{"formula": "reaction Ru(dmpd)2(g) + 39 O3(g) → Ru(s) + 14 CO2(g) + 39 O2(g) + 11 H2O(g)", "case": "dmpd: 2,4-dimethylpentadienyl", "xc": "r²SCAN+rVV10//rev-vdW-DF2", "remark": "this method missed its lab check, putting depositions too far uphill", "electronic reaction energy [eV]": -150.35, "reaction free energy with each gas at 1 bar (200 °C) [eV]": -166.44, "reaction free energy with each gas at 1 bar (300 °C) [eV]": -169.93, "reaction free energy with each gas at 1 bar (400 °C) [eV]": -173.33}
{"formula": "balanced reaction MoI4(g) + 4 SiH(CH3)3(g) ⟶ Mo(s) + 2 H2(g) + 4 SiI(CH3)3(g)", "xc": "r²SCAN+rVV10//rev-vdW-DF2", "remark": "this method missed its lab check, putting depositions too far uphill", "electronic reaction energy [eV]": -2.42, "reaction free energy with each gas at 1 bar (200 °C) [eV]": -2.76, "reaction free energy with each gas at 1 bar (300 °C) [eV]": -2.82, "reaction free energy with each gas at 1 bar (400 °C) [eV]": -2.89}